Computed values

| Compound | Space group | Case | Theory | Cubic anharmonic force as a percentage of the harmonic force at classical thermal displacements | Percent 4-phonon contribution to τ⁻¹ of heat-carrying phonons | Wave-like tunneling share of κ_L in percent |
|---|---|---|---|---|---|---|
| BaCuS3Y | #63 | T/K = 600 | r2SCAN meta-GGA | 27 | 22 | 15 |
| F7K3Zn2 | #139 | T/K = 300 | r2SCAN meta-GGA | 25 | 21 | 23 |
| O6TiVY2 | #14 | T/K = 300 | r2SCAN+U | 15 | 7 | 9 |
| Eu2O5Ti | #62 | T/K = 600 | r2SCAN meta-GGA | 21 | 8 | 20 |